LDA run on Y2CoZn4Pb4 (#25) finished: density of states within about 0.4 eV of the Fermi energy = 0.503 states/eV per atom
r²SCAN+rVV10 run on Ti2Te3 (#163) finished: density of states within about 0.4 eV of the Fermi energy = 0.733 states/eV per atom
LDA run on W3ZrS4Te4 (#156) finished: density of states within about 0.4 eV of the Fermi energy = 0.269 states/eV per atom
PBE run on ordered W0.5Mo0.5N (#164), (11-20)-plane biaxial strain: +2% finished: density of states within about 0.4 eV of the Fermi energy = 0.499 states/eV per atom, total energy per atom referenced to zero strain = 17.66 meV atom⁻¹, average in-plane stress (σ_xx + σ_yy)/2 (tensile > 0) = 13.75 GPa
PBE run on Co3Ni2Si10 (#12), -1% strain applied along the [001] axis finished: density of states within about 0.4 eV of the Fermi energy = 0.228 states/eV per atom, total energy per atom referenced to zero strain = 1.086 meV atom⁻¹, σ (uniaxial, tension positive) = -2.679 GPa
PBEsol run on Fe2Mo (#194), (10-10)-plane biaxial strain: +1% (remark: doubtful) finished: density of states within about 0.4 eV of the Fermi energy = 1.219 states/eV per atom, DOS spin polarization near E_F = 9.60 %, max. atomic spin moment m_s = 1.111 μB, total energy per atom referenced to zero strain = 3.345 meV atom⁻¹, average in-plane stress (σ_xx + σ_yy)/2 (tensile > 0) = 4.811 GPa
RPBE run on VTa2NbS8 (Pmmm), -2% biaxial strain in the (001) plane finished: density of states within about 0.4 eV of the Fermi energy = 0.522 states/eV per atom, DOS spin polarization near E_F = 16.52 %, max. atomic spin moment m_s = 1.060 μB
vdW-DF-cx run on W5Mo2C7 (#8) finished: density of states within about 0.4 eV of the Fermi energy = 0.176 states/eV per atom
r2SCAN run on Fe3Pt3PdNi5 (#6), +0.5% strain applied along the [100] axis finished: density of states within about 0.4 eV of the Fermi energy = 0.645 states/eV per atom, DOS spin polarization near E_F = -54.06 %, max. atomic spin moment m_s = 3.380 μB
SCAN run on Si6C5Ge (#156), 3 GPa finished: density of states within about 0.4 eV of the Fermi energy = 0.130 states/eV per atom
LDA run on Sr3FeN3 (#176) finished: density of states within about 0.4 eV of the Fermi energy = 0.350 states/eV per atom, max. atomic spin moment m_s = 1.517 μB
r2SCAN run on Ge3Si2C7 (#8) finished: density of states within about 0.4 eV of the Fermi energy = 0.158 states/eV per atom
PBEsol run on Sm-123 (Ba2SmCu3O7), (001)-plane biaxial strain: -3% finished: density of states within about 0.4 eV of the Fermi energy = 0.595 states/eV per atom, DOS spin polarization near E_F = 57.58 %, max. atomic spin moment m_s = 4.878 μB, total energy per atom referenced to zero strain = 24.47 meV atom⁻¹, average in-plane stress (σ_xx + σ_yy)/2 (tensile > 0) = -10.53 GPa
r2SCAN run on BaLaCuBO5 (#100), shear strain of +1.5% between the [001] and [100] directions finished: density of states within about 0.4 eV of the Fermi energy = 0.098 states/eV per atom, total energy per atom referenced to zero strain = 0.422 meV atom⁻¹, shear stress = 0.683 GPa
PBEsol run on Pt3NiSi4 (#36), (001)-plane biaxial strain: -3% finished: density of states within about 0.4 eV of the Fermi energy = 0.267 states/eV per atom, average in-plane stress (σ_xx + σ_yy)/2 (tensile > 0) = -10.40 GPa
GFN1-xTB (tight binding) run on Ti2AlO4 (Fd-3m), at 12 GPa finished: density of states within about 0.4 eV of the Fermi energy = 1.105 states/eV per atom
LDA run on α-MoGe2 finished: density of states within about 0.4 eV of the Fermi energy = 0.141 states/eV per atom
PBE run on W2MoS9 (#65), 1.5 GPa finished: density of states within about 0.4 eV of the Fermi energy = 0.628 states/eV per atom
vdW-DF-cx run on AuNi3Sn4 (Pmma), on the lattice of AuCu3Sn4 finished: density of states within about 0.4 eV of the Fermi energy = 0.558 states/eV per atom
r2SCAN run on PdNi6AuIn4 (#25), (001)-plane biaxial strain: +1.6% finished: density of states within about 0.4 eV of the Fermi energy = 0.721 states/eV per atom
vdW-DF-cx run on Tl2Pb2CuO6 (#139) finished: density of states within about 0.4 eV of the Fermi energy = 0.095 states/eV per atom
PBE run on Hf2Ti5N7 (#12), C2/m ordering, 52% unlike pairs finished: density of states within about 0.4 eV of the Fermi energy = 0.426 states/eV per atom
LDA run on CuZnAsCl (Cm) (remark: doubtful) finished: density of states within about 0.4 eV of the Fermi energy = 0.234 states/eV per atom
r2SCAN run on IrAl5 (R-3c), on the lattice of CoAl5 finished: density of states within about 0.4 eV of the Fermi energy = 0.385 states/eV per atom